First-principles data

When tetragonal MgF2 is calculated with diffusion Monte Carlo on cohesion (with LDA's fixed nodes, against r2SCAN+rVV10), the DMC correction to the cohesive energy is -0.10 eV/atom.